DFT results

tetragonal Hf$_{2}$Au (I4/mmm, #139), (103) facet by DFT-r2SCAN → surface formation energy 1.81 J/m^2
orthorhombic BaW$_{2}$O$_{6}$ (Cmcm, #63), (001) facet by DFT-r2SCAN → surface formation energy 1.17 J/m^2
rhombohedral KCu$_{4}$Se$_{2}$ (R-3m, #166), (11-20) facet by DFT-r2SCAN → surface formation energy 0.26 J/m^2
orthorhombic Mg$_{2}$CdTeSe$_{2}$ (Cmc2$_{1}$, #36), (110) facet by DFT-r2SCAN → surface formation energy 0.37 J/m^2
tetragonal CuHg$_{2}$InSe$_{4}$ (I-42m, #121), (001) facet by DFT-r2SCAN → surface formation energy 0.22 J/m^2
CdZn2Se3 (Cc), (010) surface by DFT-r2SCAN → surface formation energy 0.39 J/m^2
hexagonal Nb$_{4}$GaGeC$_{2}$ (P-6m2, #187), (0001) facet by DFT-r2SCAN → surface formation energy 1.99 J/m^2
Pb4TiO6 (Cc), (110) surface by DFT-r2SCAN → surface formation energy 0.32 J/m^2
cubic Sc$_{3}$Cu$_{3}$Sb$_{4}$ (I-43d, #220), (310) facet by DFT-r2SCAN → surface formation energy 0.81 J/m^2
orthorhombic TaNb$_{2}$B$_{4}$ (Immm, #71), (110) facet by DFT-PBEsol → surface formation energy 3.18 J/m^2
hcp scandium, (10-10) facet by DFT-r2SCAN → surface formation energy 1.28 J/m^2
IrO2 (P42/mnm), (101) surface by r2SCAN+rVV10 → surface formation energy 2.29 J/m^2
orthorhombic V$_{3}$BO$_{6}$ (Pnma, #62), (011) facet by r2SCAN+U → surface formation energy 1.58 J/m^2
iridium (Ir), (110) facet by r2SCAN+rVV10 → surface formation energy 3.60 J/m^2
trigonal InSiS$_{3}$ (P-31m, #162), (0001) facet by r2SCAN+rVV10 → surface formation energy 0.13 J/m^2
rhombohedral Sr$_{2}$Ca$_{2}$Al$_{15}$ (R-3m, #166), (01-15) facet by DFT-r2SCAN → surface formation energy 0.64 J/m^2
tetragonal CuGaSnS$_{4}$ (I-4, #82), (211) facet by DFT-r2SCAN (remark: may be polar) → surface formation energy 0.59 J/m^2
orthorhombic magnesium fluoride (MgF$_{2}$) (Pbcn, #60), (221) facet by DFT-r2SCAN → surface formation energy 0.87 J/m^2
tetragonal Sc$_{2}$PdAg (P4/mmm, #123), (103) facet by DFT-r2SCAN → surface formation energy 1.31 J/m^2
cubic HfPd (Pm-3m, #221), (211) facet by DFT (LDA) → surface formation energy 1.91 J/m^2
rhombohedral Ca$_{2}$AsI (R-3m, #166), (10-14) facet by r2SCAN+rVV10 → surface formation energy 0.53 J/m^2
NiPd3Si4 (P21/m), (012) surface, no spin by DFT-r2SCAN → surface formation energy 1.29 J/m^2
ZrTi3 (P63/mmc), (10-10) surface by DFT-PBEsol → surface formation energy 1.98 J/m^2
rhombohedral ZnInPS (R3m, #160), (01-18) facet by DFT-r2SCAN → surface formation energy 0.58 J/m^2